Computed values

Crystal & System & Theory & Remark & ⁶⁷Zn quadrupole coupling constant (C_Q) [MHz] & η (EFG) \\
\hline
amorphous gallium zinc oxide with an atomic Ga:Zn ratio of 1:5 & Zn atom (bonded to 4 O at 1.93 to 2.09 Å), quenched sample no. 4, free of defects & r2SCAN & such values missed their lab check; a learned potential made the glass & 27.0 & 0.67 \\